Calculated properties

According to r2SCAN + SOC, NaMgAsO4 (I-4) has a spin splitting of the valence band of 0.00 meV and a CB spin splitting of 0.00 meV. According to r2SCAN + SOC, Br1 Se1 Tl3 (#12) has a spin splitting of the valence band of 0.00 meV, a k-linear spin-splitting coefficient of the valence band of 0.00 eV Å, a CB spin splitting of 0.00 meV and a conduction-band spin-splitting coefficient α of 0.00 eV Å. At the r2SCAN + SOC level, Ba2AgO2Cl (R-3m) shows a spin splitting of the valence band of 0.00 meV, a k-linear spin-splitting coefficient of the valence band of 0.00 eV Å, a CB spin splitting of 0.00 meV and a conduction-band spin-splitting coefficient α of 0.00 eV Å. According to r2SCAN + SOC, Tl3SBr (C2/m) has a spin splitting of the valence band of 0.00 meV, a k-linear spin-splitting coefficient of the valence band of 0.00 eV Å, a CB spin splitting of 0.00 meV and a conduction-band spin-splitting coefficient α of 0.00 eV Å. At the r2SCAN + SOC level, H4 Li1 Na2 Rh1 (#63) shows a spin splitting of the valence band of 0.00 meV, a k-linear spin-splitting coefficient of the valence band of 0.00 eV Å, a CB spin splitting of 0.00 meV and a conduction-band spin-splitting coefficient α of 0.00 eV Å. At the r2SCAN + SOC level, Ag2 Br6 Zr1 (#148) shows a spin splitting of the valence band of 0.00 meV, a k-linear spin-splitting coefficient of the valence band of 0.00 eV Å, a CB spin splitting of 0.00 meV and a conduction-band spin-splitting coefficient α of 0.00 eV Å. According to r2SCAN + SOC, Ce1 K2 Li2 O4 (#12) has a spin splitting of the valence band of 0.00 meV, a k-linear spin-splitting coefficient of the valence band of 0.00 eV Å, a CB spin splitting of 0.00 meV and a conduction-band spin-splitting coefficient α of 0.00 eV Å. According to r2SCAN + SOC, rhombohedral tricalcium silicate has a spin splitting of the valence band of 0.00 meV and a CB spin splitting of 0.00 meV. According to r2SCAN + SOC, F8 Ge2 Si1 (#12) has a spin splitting of the valence band of 0.00 meV, a k-linear spin-splitting coefficient of the valence band of 0.00 eV Å, a CB spin splitting of 0.00 meV and a conduction-band spin-splitting coefficient α of 0.00 eV Å. At the r2SCAN + SOC level, Ag1 Pd2 S3 (#164) shows a spin splitting of the valence band of 0.00 meV, a k-linear spin-splitting coefficient of the valence band of 0.00 eV Å, a CB spin splitting of 0.00 meV and a conduction-band spin-splitting coefficient α of 0.00 eV Å. According to r2SCAN + SOC, strontium pyrophosphate (Sr$_{2}$P$_{2}$O$_{7}$) (#62) has a spin splitting of the valence band of 0.00 meV, a k-linear spin-splitting coefficient of the valence band of 0.00 eV Å, a CB spin splitting of 0.00 meV and a conduction-band spin-splitting coefficient α of 0.00 eV Å. At the r2SCAN + SOC level, K2CdP2O7 (C2/c) shows a spin splitting of the valence band of 0.00 meV, a k-linear spin-splitting coefficient of the valence band of 0.00 eV Å, a CB spin splitting of 0.00 meV and a conduction-band spin-splitting coefficient α of 0.00 eV Å. At the r2SCAN + SOC level, Ge1 Ir1 Li1 Zr1 (#216) shows a spin splitting of the valence band of 6 meV, a k-linear spin-splitting coefficient of the valence band of 0.12 eV Å and a CB spin splitting of 0.00 meV. At the r2SCAN + SOC level, Br2 Cl1 Lu1 (#12) shows a spin splitting of the valence band of 0.00 meV, a k-linear spin-splitting coefficient of the valence band of 0.00 eV Å, a CB spin splitting of 0.00 meV and a conduction-band spin-splitting coefficient α of 0.00 eV Å. According to r2SCAN + SOC, Al1 B1 H1 O9 P2 Rb1 (#14) has a spin splitting of the valence band of 0.00 meV, a k-linear spin-splitting coefficient of the valence band of 0.00 eV Å, a CB spin splitting of 0.00 meV and a conduction-band spin-splitting coefficient α of 0.00 eV Å. At the r2SCAN + SOC level, Cu1 F1 Li2 O2 (#12) shows a spin splitting of the valence band of 0.00 meV, a k-linear spin-splitting coefficient of the valence band of 0.00 eV Å, a CB spin splitting of 0.00 meV and a conduction-band spin-splitting coefficient α of 0.00 eV Å. According to r2SCAN + SOC, CsPaTeO6 (Imma) has a spin splitting of the valence band of 0.00 meV, a k-linear spin-splitting coefficient of the valence band of 0.00 eV Å, a CB spin splitting of 0.00 meV and a conduction-band spin-splitting coefficient α of 0.00 eV Å. According to r2SCAN + SOC, Cs1 Pd2 Te3 (#164) has a spin splitting of the valence band of 0.00 meV, a k-linear spin-splitting coefficient of the valence band of 0.00 eV Å, a CB spin splitting of 0.00 meV and a conduction-band spin-splitting coefficient α of 0.00 eV Å. At the r2SCAN + SOC level, C$_{16}$H$_{15}$AgClN$_{3}$ (#2) shows a spin splitting of the valence band of 0.00 meV, a k-linear spin-splitting coefficient of the valence band of 0.00 eV Å, a CB spin splitting of 0.00 meV and a conduction-band spin-splitting coefficient α of 0.00 eV Å. According to r2SCAN + SOC, Br2 Cd1 Se6 (#12) has a spin splitting of the valence band of 0.00 meV, a k-linear spin-splitting coefficient of the valence band of 0.00 eV Å, a CB spin splitting of 0.00 meV and a conduction-band spin-splitting coefficient α of 0.00 eV Å. According to r2SCAN + SOC, Ce1 Cs2 Ge3 O9 (#176) has a spin splitting of the valence band of 0.00 meV, a k-linear spin-splitting coefficient of the valence band of 0.00 eV Å, a CB spin splitting of 0.00 meV and a conduction-band spin-splitting coefficient α of 0.00 eV Å. At the r2SCAN + SOC level, K4 Si1 Sn1 Zn2 (#38) shows a spin splitting of the valence band of 8 meV, a k-linear spin-splitting coefficient of the valence band of 0.16 eV Å and a CB spin splitting of 0.00 meV. According to r2SCAN + SOC, CH$_{3}$ON$_{5}$ (#9) has a spin splitting of the valence band of 0.00 meV and a CB spin splitting of 0.00 meV. According to r2SCAN + SOC, F4 Fr2 Zn1 (#139) has a spin splitting of the valence band of 0.00 meV, a k-linear spin-splitting coefficient of the valence band of 0.00 eV Å, a CB spin splitting of 0.00 meV and a conduction-band spin-splitting coefficient α of 0.00 eV Å.